Calculated properties

- BaSr3 [Immm]: r²SCAN net magnetic moment μ 0.00 Bohr magnetons per atom
- Hf2IrCu [#123], 193Ir Mössbauer resonance: r²SCAN nuclear quadrupole splitting of Ir 2.71 mm/s, EFG tensor eigenvalue Vzz for Ir 17.6 ×10²¹ V/m², EFG asymmetry parameter η at the Ir site 0.00
- Ca2La3Zn3 [#71]: r²SCAN net magnetic moment μ 0.00 Bohr magnetons per atom
- Ag2GaBO4 [#82], Co at the Ga position, reservoirs: phases into which the host would decompose: r²SCAN with HSE06 band edges (remark: further charges may be stable) energy of defect formation with the Fermi level at the gap centre 0.60 eV
- Ta3Fe8Al [#156]: r²SCAN + SOC local orbital moment on Al for spin quantisation along the c axis -0.004 Bohr magnetons, Al orbital moment for magnetization along the a axis -0.007 Bohr magnetons
- Y2TiIr3 [#194], 193Ir Mössbauer resonance: r²SCAN nuclear quadrupole splitting of Ir 4.91 mm/s, EFG tensor eigenvalue Vzz for Ir 31.3 ×10²¹ V/m², EFG asymmetry parameter η at the Ir site 0.31
- Zr5Au3 [#193], 197Au Mössbauer resonance: r²SCAN nuclear quadrupole splitting of Au 2.31 mm/s, EFG tensor eigenvalue Vzz for Au 21.5 ×10²¹ V/m², EFG asymmetry parameter η at the Au site 0.28
- ScTiCr4 [I-4m2]: r²SCAN universal elastic anisotropy index 0.68
- Sc2RhPt9 [#123]: r²SCAN + SOC local orbital moment on Rh for spin quantisation along the c axis 0.018 Bohr magnetons, Rh orbital moment for magnetization along the a axis 0.101 Bohr magnetons
- a-Co-Cr-Hf (23 at.% Cr and 12 at.% Hf, balance Co): r²SCAN (remark: a learned potential made the glass) mean coordination by solid-angle shells 12.490, mean bond length by solid-angle shells 2.629 Å
- IrAs3 (100) with a Cu2ZnGeTe4 (001) overlayer: r²SCAN+rVV10 interface dipole barrier -0.74 eV
- Sr2TcO3N [#63]: r²SCAN shifted to the HSE06 gap n(589 nm) 2.08
- arsenopyrite-type RhP2: GW (G0W0@r²SCAN) calculated min. direct gap 1.05 eV, calculated energy gap including spin-orbit interaction 0.73 eV, calculated direct gap Eg,dir with spin-orbit coupling included 1.05 eV [observed: optical gap = 1.0 eV (powder, 298 K, approximate, diffuse reflectance)]
- Mg2Ir2B [#65]: r²SCAN modulus of the iridium nuclear quadrupole coupling e²Qq/h 441 MHz, highest-frequency Ir NQR line 242 MHz
- Hg3SiS2F6 [#164], p-type conduction: HSE06 + SOC Seebeck coefficient α for a doping density of 1e+18/cm³ at 600 K 776 μV/K, Seebeck coefficient α for a doping density of 1e+19/cm³ at 600 K 577 μV/K, Seebeck coefficient α for a doping density of 1e+20/cm³ at 600 K 380 μV/K, Seebeck coefficient α for a doping density of 1e+21/cm³ at 600 K 192 μV/K
- monoclinic WO3 [#14], interstitial W: r²SCAN with HSE06 band edges (remark: further charges may be stable) trap level Et − Ev (3+/2+) 2.86 eV, trap depth Ec − Et (3+/2+) 0.04 eV, trap level Et − Ev (2+/+) 2.88 eV, trap depth Ec − Et (2+/+) 0.02 eV, trap level Et − Ev (+/0) 2.90 eV, donor ionization energy (+/0) 0.00 eV
- Sc0.7Mg0.3O1.35/GaN interface: r²SCAN (remark: a learned potential made the glass) gate insulator density ρ_ins 3.499 g/cc, high-frequency dielectric constant of the insulator 3.841
- BaMnBr4 [#141]: r²SCAN + SOC local orbital moment on Mn for spin quantisation along the c axis 0.010 Bohr magnetons, Mn orbital moment for magnetization along the a axis 0.014 Bohr magnetons
- xenotime-type ScAsO4, Sc-on-As antisite: r²SCAN with HSE06 band edges trap level Et − Ev (3+/+) 1.56 eV, trap depth Ec − Et (3+/+) 4.44 eV
- RbBa2VF8 [P2/m]: r²SCAN+U shifted to the HSE06 gap direct absorption edge (α = 10 μm⁻¹) 8.73 eV
- Cu2CdGeTe3S [Cm]: r²SCAN+rVV10 RMS atomic displacement (Cu, a axis, 298 K) 0.132 Å, b-axis RMS displacement of Cu at 298 K 0.132 Å, rms displacement of Cu along c at 298 K 0.135 Å, RMS atomic displacement (Cd, a axis, 298 K) 0.131 Å, b-axis RMS displacement of Cd at 298 K 0.130 Å, rms displacement of Cd along c at 298 K 0.136 Å
- Zr4Rh3Ir [#139], 193Ir Mössbauer resonance: r²SCAN nuclear quadrupole splitting of Ir 0.25 mm/s, EFG tensor eigenvalue Vzz for Ir 1.62 ×10²¹ V/m², EFG asymmetry parameter η at the Ir site 0.00
- Ba2Rh3AuSn4 [P-4m2]: r²SCAN modulus of the gold nuclear quadrupole coupling e²Qq/h 188 MHz, highest-frequency Au NQR line 93.8 MHz
- Hg3HfSe2Cl6 [#164]: r²SCAN+rVV10 EFG tensor eigenvalue Vzz for Hg -55.6 ×10²¹ V/m², EFG asymmetry parameter η at the Hg site 0.08, modulus of the mercury nuclear quadrupole coupling e²Qq/h 521 MHz, highest-frequency Hg NQR line 261 MHz, EFG tensor eigenvalue Vzz for Hf 2.17 ×10²¹ V/m²